| crystal | symmetry | theory | remark | result |
|---|---|---|---|---|
| Mo₃Pt₂W₃ | #5 | DFT (LDA) | - | density of electronic states g(E) within roughly 0.4 eV on either side of the Fermi level 0.809 states/eV per atom |
| S₆Sn₃Te₂W | #156 | rVV10 | - | density of electronic states g(E) within roughly 0.4 eV on either side of the Fermi level 0.285 states/eV per atom |
| Hg₃LaSi | #42 | r2SCAN+SOC | - | density of electronic states g(E) within roughly 0.4 eV on either side of the Fermi level 0.326 states/eV per atom |
| Al₃TaTi₂ | #10 | DFT (r2SCAN) | - | density of electronic states g(E) within roughly 0.4 eV on either side of the Fermi level 0.638 states/eV per atom |
| Co₃Cu₂In₂Ni | #69 | r2SCAN+rVV10 | doubtful: it relaxed to a cell whose proportions differ from the given one's by over 8% | density of electronic states g(E) within roughly 0.4 eV on either side of the Fermi level 0.545 states/eV per atom; electron spin polarization in an energy window around E_F -36.47 %; largest atomic spin magnetic moment 1.769 μB; mixing enthalpy with respect to P4/mmm Ni₂CuIn and P4/mmm Co₂CuIn 16.60 meV atom⁻¹ |
| As₃PRh₆ | #42 | vdW-DF-cx | - | density of electronic states g(E) within roughly 0.4 eV on either side of the Fermi level 0.597 states/eV per atom |
| Ti4CuAgAl6 | C2/m | DFT-PBEsol | - | density of electronic states g(E) within roughly 0.4 eV on either side of the Fermi level 0.527 states/eV per atom; shear modulus (VRH average) 72.23 GPa; VRH Young's modulus 180.8 GPa; highest Gamma-point phonon wavenumber of the calculated cell 368.0 1/cm; mixing enthalpy with respect to Cmmm Ti₂AgAl₃ and Cmmm Ti₂CuAl₃ 5.148 meV atom⁻¹; ν_VRH 0.252 |
| Rh₅Ta₃ | #65 | r2SCAN+rVV10 | - | density of electronic states g(E) within roughly 0.4 eV on either side of the Fermi level 0.703 states/eV per atom |